Calculated properties

According to DD-PBE0 on HSE06 geometries, Na on Al's site in wurtzite AlN (P63mc) (charge +2, spin 1, about C3v symmetry, nucleus: N with 3 Al at 1.91 Å and 1 Na at 2.28 Å, 3.58 Å from the atom with the most spin) (remark: the ground state is unsure; may be spin-contaminated) has a ¹⁴N isotropic hyperfine coupling constant of -9.04 MHz, a ¹⁴N anisotropic hyperfine constant b (A∥ = a + 2b) of -17.1 MHz, a quadrupolar coupling constant C_Q for nitrogen-14 of 5.69 MHz and an atomic spin population (Voronoi partitioning) of -0.729 electrons.